Computed values

At the DFT (r2SCAN) level, Zn5Al2S8 (I-4m2) (at 600 K) shows an a-axis phonon thermal conductivity κph of 5.1 W/m-K, a κL along b of 5.1 W/m-K and a phonon thermal conductivity parallel to c of 5.6 W/m-K. According to r²SCAN+U, Ni2Mn3O8 (C2/m) (at 300 K) has a κL of 28 W/m-K, a kL (no isotope scattering) of 28 W/m-K, a lattice thermal conductivity at a grain size of 100 nm of 13 W/m-K, a thermal diffusivity of the lattice of 9.4 mm²/s, a constant-volume volumetric heat capacity ρc_v of 2.96 MJ/(m³ K) and a heat-capacity-weighted anharmonic phonon linewidth as a percentage of frequency of 0.81.